Within PBEsol, Ba2HfFeO6 (Fm-3m) is found to have a net spin moment of 0.2 μB per atom.
W2MnS4Se2 (P3m1) was studied in TASK (remark: not the ground state), where its net spin moment equals 0.3 μB per atom.
CoNi2In3 (P4/mmm) was studied in r²SCAN, where its net spin moment equals 0.2 μB per atom.
Within HISS, MnCo (Pm-3m) is found to have a net spin moment of 3.1 μB per atom.
GdAgGa2Al (I-4m2) was studied in r²SCAN, where its net spin moment equals 1.4 μB per atom.
Within PBEsol, NiSbO2 (C222_1) (+1% [100] uniaxial strain) is found to have a net spin moment of 0.3 μB per atom.
Within PBEsol, NbCo5 (Cmmm) is found to have a net spin moment of 0.8 μB per atom.
Within r²SCAN, Mn3CuN (P-4m2) (same cell size and shape as Mn3GaN) is found to have a net spin moment of 0.0 μB per atom.
FeZnSn2O6 (R3) was studied in TASK, where its net spin moment equals 0.4 μB per atom.
Within r2SCAN+rVV10, CaMnSi2O6 (R-3) (-3% strain along [11-20], no Poisson relaxation) is found to have a net spin moment of 0.5 μB per atom.
Within LDA, HfCo2Ag (P4/mmm) (on the lattice of HfCo2Cu) is found to have a net spin moment of 0.2 μB per atom.
Within vdW-DF-C09, CrNi5 (Cmmm) (same cell size and shape as WNi5) is found to have a net spin moment of 0.3 μB per atom.
Within PBEsol+SOC, rhombohedral LaFeO3 (R-3c) (-3% [0001] uniaxial strain) is found to have a net spin moment of 0.7 μB per atom. Experiment gives unstrained LaFeO3 (orthorhombic perovskite, Pnma) a saturation moment per atom of 0.0088 μB (single crystal, in a saturating field, weak ferromagnetic moment of canted antiferromagnet).
Ta2VCu (P4_2/mmc) was studied in BEEF-vdW, where its net spin moment equals 0.2 μB per atom.
Cr2O3 (R-3c) was studied in HSE06 (remark: not the ground state), where its net spin moment equals 1.2 μB per atom.
PrCu2B2 (Fmmm) was studied in PBEsol+SOC, where its net spin moment equals 0.3 μB per atom.